DFT results

* amorphous form of InGaZnO4, O atom (bonded to 2 In and 2 Zn; 3.17 Å from the defect) at interstitial H (charge +1; as a hydroxyl; nearest metals Ga at 2.5 Å, In at 2.7 Å, In at 2.8 Å, Ga at 3.1 Å and In at 3.1 Å): r²SCAN (remark: such values missed their lab check; a learned potential made the glass) ¹⁷O quadrupole coupling C_Q (eQV_zz/h) -3.21 MHz, quadrupolar asymmetry parameter ηQ 0.33